According to DD-r2SCAN, the V_O–H_i center in wurtzite zinc oxide in #186 (net spin 0 μB at charge +3 and 1 μB at charge +2, in a metastable form at charge +3) (remark: one charge is never the lowest (negative U); the pair isn't bound at some charges; from an extrapolated curve; such values missed their lab check) has a relaxation energy (charge +2, from the geometry of charge +3) of 1.11 eV. According to HSE, the K_i defect in low quartz (silica) (net spin 1 μB at charge 0 and 0 μB at charge -1, in a metastable form at charge 0) (remark: one charge is never the lowest (negative U); such values missed their lab check) has a relaxation energy (charge 0, from the geometry of charge -1) of 2.51 eV, a Huang Rhys factor (charge 0, from the geometry of charge -1) of 97, an effective phonon energy (charge 0, along the 0/-1 configuration coordinate) of 23 meV, a relaxation energy (charge -1, from the geometry of charge 0) of 1.91 eV, a Huang Rhys factor (charge -1, from the geometry of charge 0) of 60 and an effective phonon energy (charge -1, along the 0/-1 configuration coordinate) of 27 meV. At the r²SCAN level, Rh on Hf's site in monoclinic HfO2 in P21/c (net spin 1 μB at charge -2 and 0 μB at charge -3, in a metastable form at charge -2) (remark: such values missed their lab check) shows a relaxation energy (charge -2, from the geometry of charge -3) of 0.88 eV, a Huang Rhys factor (charge -2, from the geometry of charge -3) of 27, an effective phonon energy (charge -2, along the -2/-3 configuration coordinate) of 26 meV, a relaxation energy (charge -3, from the geometry of charge -2) of 0.86 eV, a Huang Rhys factor (charge -3, from the geometry of charge -2) of 25 and an effective phonon energy (charge -3, along the -2/-3 configuration coordinate) of 26 meV. At the HSE level, the S_O defect in sapphire (alumina) (net spin 1 μB at charge +1 and 0 μB at charge 0) (remark: one charge is never the lowest (negative U); such values missed their lab check) shows a relaxation energy (charge +1, from the geometry of charge 0) of 1.13 eV, a Huang Rhys factor (charge +1, from the geometry of charge 0) of 16, an effective phonon energy (charge +1, along the +1/0 configuration coordinate) of 61 meV, a relaxation energy (charge 0, from the geometry of charge +1) of 1.24 eV, a Huang Rhys factor (charge 0, from the geometry of charge +1) of 16 and an effective phonon energy (charge 0, along the +1/0 configuration coordinate) of 67 meV. According to HSE, Cu on Hf's site in HfZrO4 in Pc (net spin 2 μB at charge -1 and 1 μB at charge -2) (remark: such values missed their lab check) has a relaxation energy (charge -1, from the geometry of charge -2) of 0.94 eV, a Huang Rhys factor (charge -1, from the geometry of charge -2) of 19, an effective phonon energy (charge -1, along the -1/-2 configuration coordinate) of 43 meV, a relaxation energy (charge -2, from the geometry of charge -1) of 1.00 eV, a Huang Rhys factor (charge -2, from the geometry of charge -1) of 23 and an effective phonon energy (charge -2, along the -1/-2 configuration coordinate) of 37 meV. At the HSE level, the Ni_Al defect in w-aluminum nitride (net spin 3 μB at charge 0 and 2 μB at charge -1) (remark: such values missed their lab check) shows a relaxation energy (charge 0, from the geometry of charge -1) of 0.66 eV, a Huang Rhys factor (charge 0, from the geometry of charge -1) of 8.0, an effective phonon energy (charge 0, along the 0/-1 configuration coordinate) of 74 meV, a relaxation energy (charge -1, from the geometry of charge 0) of 0.68 eV, a Huang Rhys factor (charge -1, from the geometry of charge 0) of 8.4 and an effective phonon energy (charge -1, along the 0/-1 configuration coordinate) of 73 meV. According to HSE, the Os_Si defect in 4H-silicon carbide (on the hexagonal site of Si, net spin 0 μB at charge 0 and 1 μB at charge -1) (remark: such values missed their lab check) has a relaxation energy (charge 0, from the geometry of charge -1) of 0.27 eV, a Huang Rhys factor (charge 0, from the geometry of charge -1) of 3.0, an effective phonon energy (charge 0, along the 0/-1 configuration coordinate) of 77 meV, a relaxation energy (charge -1, from the geometry of charge 0) of 0.25 eV, a Huang Rhys factor (charge -1, from the geometry of charge 0) of 2.9 and an effective phonon energy (charge -1, along the 0/-1 configuration coordinate) of 75 meV. According to DD-r2SCAN, the Au_Ga defect in InGaZnO4 (IGZO) in #10 (with its cations ordered, net spin 1 μB at charge +1 and 0 μB at charge 0) (remark: such values missed their lab check) has a relaxation energy (charge +1, from the geometry of charge 0) of 0.89 eV, a Huang Rhys factor (charge +1, from the geometry of charge 0) of 27, an effective phonon energy (charge +1, along the +1/0 configuration coordinate) of 27 meV, a relaxation energy (charge 0, from the geometry of charge +1) of 0.94 eV, a Huang Rhys factor (charge 0, from the geometry of charge +1) of 26 and an effective phonon energy (charge 0, along the +1/0 configuration coordinate) of 31 meV. At the HSE level, the Au_Si–F_i center in silicon-I (net spin 0 μB at charge +2 and 1 μB at charge +1) (remark: it has rearranged away from the named sites; such values missed their lab check) shows a relaxation energy (charge +2, from the geometry of charge +1) of 0.11 eV, a Huang Rhys factor (charge +2, from the geometry of charge +1) of 8.6, an effective phonon energy (charge +2, along the +2/+1 configuration coordinate) of 13 meV, a relaxation energy (charge +1, from the geometry of charge +2) of 0.10 eV, a Huang Rhys factor (charge +1, from the geometry of charge +2) of 8.5 and an effective phonon energy (charge +1, along the +2/+1 configuration coordinate) of 12 meV. According to r²SCAN, As on N's site next to a vacancy of Ga in wurtzite GaN in P63mc (net spin 1 μB at charge -2 and 0 μB at charge -3) (remark: one charge would lose its carrier to a band; such values missed their lab check) has a relaxation energy (charge -2, from the geometry of charge -3) of 0.42 eV, a Huang Rhys factor (charge -2, from the geometry of charge -3) of 11, an effective phonon energy (charge -2, along the -2/-3 configuration coordinate) of 31 meV, a relaxation energy (charge -3, from the geometry of charge -2) of 0.43 eV, a Huang Rhys factor (charge -3, from the geometry of charge -2) of 11 and an effective phonon energy (charge -3, along the -2/-3 configuration coordinate) of 30 meV. According to HISS, interstitial F in monoclinic ZrO2 in P21/c (net spin 2 μB at charge +1 and 1 μB at charge 0, in a metastable form at charge +1) (remark: the same atoms are lower as another defect; such values missed their lab check) has a relaxation energy (charge +1, from the geometry of charge 0) of 1.04 eV, a Huang Rhys factor (charge +1, from the geometry of charge 0) of 25, an effective phonon energy (charge +1, along the +1/0 configuration coordinate) of 35 meV, a relaxation energy (charge 0, from the geometry of charge +1) of 1.42 eV, a Huang Rhys factor (charge 0, from the geometry of charge +1) of 33 and an effective phonon energy (charge 0, along the +1/0 configuration coordinate) of 38 meV. According to HISS, the V_P defect in zinc-blende indium phosphide in #216 (net spin 0 μB at charge +3 and 1 μB at charge +2) (remark: one charge is never the lowest (negative U); such values missed their lab check) has a relaxation energy (charge +3, from the geometry of charge +2) of 0.53 eV, a Huang Rhys factor (charge +3, from the geometry of charge +2) of 50, an effective phonon energy (charge +3, along the +3/+2 configuration coordinate) of 10 meV, a relaxation energy (charge +2, from the geometry of charge +3) of 0.45 eV, a Huang Rhys factor (charge +2, from the geometry of charge +3) of 44 and an effective phonon energy (charge +2, along the +3/+2 configuration coordinate) of 10 meV. According to DD-r2SCAN, the Al_La defect in hexagonal lanthanum oxide (net spin 1 μB at charge +1 and 0 μB at charge 0) (remark: such values missed their lab check) has a relaxation energy (charge +1, from the geometry of charge 0) of 1.08 eV, a Huang Rhys factor (charge +1, from the geometry of charge 0) of 39, an effective phonon energy (charge +1, along the +1/0 configuration coordinate) of 23 meV, a relaxation energy (charge 0, from the geometry of charge +1) of 1.22 eV, a Huang Rhys factor (charge 0, from the geometry of charge +1) of 41 and an effective phonon energy (charge 0, along the +1/0 configuration coordinate) of 25 meV. According to HSE, a vacancy of Si in HfSiO4 in I41/amd (net spin 1 μB at charge -3 and 0 μB at charge -4, in a metastable form at charge -4) (remark: one charge is never the lowest (negative U); such values missed their lab check) has a relaxation energy (charge -3, from the geometry of charge -4) of 1.46 eV, a Huang Rhys factor (charge -3, from the geometry of charge -4) of 52, an effective phonon energy (charge -3, along the -3/-4 configuration coordinate) of 24 meV, a relaxation energy (charge -4, from the geometry of charge -3) of 1.70 eV, a Huang Rhys factor (charge -4, from the geometry of charge -3) of 62 and an effective phonon energy (charge -4, along the -3/-4 configuration coordinate) of 24 meV. At the DD-r2SCAN level, the Ti_i defect in α-germanium (net spin 2 μB at charge +2 and 3 μB at charge +1) (remark: such values missed their lab check) shows a relaxation energy (charge +2, from the geometry of charge +1) of 0.06 eV, a Huang Rhys factor (charge +2, from the geometry of charge +1) of 3.9, an effective phonon energy (charge +2, along the +2/+1 configuration coordinate) of 14 meV, a relaxation energy (charge +1, from the geometry of charge +2) of 0.06 eV, a Huang Rhys factor (charge +1, from the geometry of charge +2) of 3.9 and an effective phonon energy (charge +1, along the +2/+1 configuration coordinate) of 15 meV. At the DD-r2SCAN level, the Si_N–V_N center in beta-silicon nitride (on the N site with 3 Si neighbours at a mean 1.74 Å and the N site with 3 Si neighbours at a mean 1.74 Å, net spin 0 μB at charge -2 and 1 μB at charge -3) (remark: such values missed their lab check) shows a relaxation energy (charge -2, from the geometry of charge -3) of 0.83 eV, a Huang Rhys factor (charge -2, from the geometry of charge -3) of 15, an effective phonon energy (charge -2, along the -2/-3 configuration coordinate) of 46 meV, a relaxation energy (charge -3, from the geometry of charge -2) of 0.78 eV, a Huang Rhys factor (charge -3, from the geometry of charge -2) of 14 and an effective phonon energy (charge -3, along the -2/-3 configuration coordinate) of 45 meV. At the r2SCAN with HSE06 band edges level, Er on Si's site in GeSi3 in P-4m2 (an ordered alloy, on the 2g site with 2 Si + 2 Ge neighbours at a mean 2.38 Å) (remark: a charge may not be stable; unreliable, as a larger cell changes the relaxation energy greatly; this method missed its lab check on levels) shows a relaxation energy (electron capture at charge 0) of 0.55 eV and a mean phonon energy (electron capture at charge 0) of 16 meV. At the HSE level, the Nb_Ga defect in CuAu-type In0.5Ga0.5As (net spin 1 μB at charge +1 and 2 μB at charge 0) (remark: such values missed their lab check) shows a relaxation energy (charge +1, from the geometry of charge 0) of 0.12 eV, a Huang Rhys factor (charge +1, from the geometry of charge 0) of 5.5, an effective phonon energy (charge +1, along the +1/0 configuration coordinate) of 20 meV, a relaxation energy (charge 0, from the geometry of charge +1) of 0.12 eV, a Huang Rhys factor (charge 0, from the geometry of charge +1) of 5.5 and an effective phonon energy (charge 0, along the +1/0 configuration coordinate) of 20 meV. According to HSE, As on O's site in beta-Ga2O3 in C2/m (on the O site with 4 Ga neighbours at a mean 2.01 Å, net spin 0 μB at charge +3 and 1 μB at charge +2, in a metastable form at charge +2) (remark: it has rearranged away from the named sites; one charge is never the lowest (negative U); from an extrapolated curve; such values missed their lab check) has a relaxation energy (charge +2, from the geometry of charge +3) of 1.65 eV and a Huang Rhys factor (charge +2, from the geometry of charge +3) of 45. According to r²SCAN, interstitial H in zinc-blende SiGe in F-43m (an ordered alloy, net spin 0 μB at charge +1 and 1 μB at charge 0, in a metastable form at charge 0) (remark: one charge is never the lowest (negative U); such values missed their lab check) has a relaxation energy (charge +1, from the geometry of charge 0) of 0.05 eV, a Huang Rhys factor (charge +1, from the geometry of charge 0) of 2.0, an effective phonon energy (charge +1, along the +1/0 configuration coordinate) of 25 meV, a relaxation energy (charge 0, from the geometry of charge +1) of 0.05 eV, a Huang Rhys factor (charge 0, from the geometry of charge +1) of 2.0 and an effective phonon energy (charge 0, along the +1/0 configuration coordinate) of 23 meV. At the DD-r2SCAN level, the S_O defect in bixbyite indium oxide (net spin 0 μB at charge +2 and 1 μB at charge +1) (remark: a lower electronic state was found; one charge is never the lowest (negative U); from an extrapolated curve; such values missed their lab check) shows a relaxation energy (charge +1, from the geometry of charge +2) of 2.12 eV and a Huang Rhys factor (charge +1, from the geometry of charge +2) of 80.